Simulation summary

With r²SCAN+rVV10, we obtain for one Sb adatom on Si(111):Cl (one Cl on each surface Si) (remark: the adatom is metastable, as it's lower once it enters or rearranges the surface) a closest Cl separation at the energetically most favourable adsorption site of 3.90 Å, a height above the topmost atom of the clean surface at the most stable adsorption site of 3.22 Å, a Bader charge at the preferred adsorption site of 0.04 e and a size of the adatom's Hirshfeld spin moment at its lowest-energy binding site of 2.87 μ_B.